G0W0 from r2SCAN predicts that potassium orthovanadate (K3VO4) (I-42m, #121) has a least direct gap by G0W0 from r2SCAN of 6.22 eV and an excess of the least direct gap over the band gap by G0W0 from r2SCAN of 0.07 eV.

r2SCAN, of the electrons alone, at long wavelengths gives Li2W4O13 (C2, #5) a refractive index of 2.089 and a birefringence of 0.397.

r2SCAN meta-GGA gives ScIrGe (Pnma) an energy of formation of -1.0 eV/atom.

r2SCAN+rVV10 gives K2Sr2Pd (P-3m1) a density of 2.34 g/cm³, an energy above competing phases of 50 meV/atom, a cohesive energy of 2.25 eV/atom and a states at Fermi level of 0.56 per eV per atom.

r2SCAN meta-GGA predicts that LiSb (P4/mmm, #123) has a least plasma energy over polarisations of 4.57 eV, a share of sunlight that a flat surface absorbs of 23 %, a plasmonic quality −ε1/ε2 at 250 nm of 0.35, a reflectance at 250 nm of 47 %, a transmittance of daylight through a film 10 nm thick of 62 % and a contrast of the reflectance between polarisations at 250 nm of 9 points.

r2SCAN, of the electrons alone, at long wavelengths gives Mo2Se3S (P3m1, #156) a birefringence of 1.410 and a refractive index of 3.560.

r2SCAN+rVV10 gives Zn2ZrO4 (R-3m) a net moment of 0.0 μB/atom.

r2SCAN meta-GGA predicts that BaCdTlH (P4/nmm, #129) (wavelength: 633, thickness: 10) has a chroma C* of 8, a share of sunlight that a flat surface absorbs of 54 %, a share of daylight that a film 10 nm thick passes of 34 % and a width of the hyperbolic range of photon energy of 0.23 eV.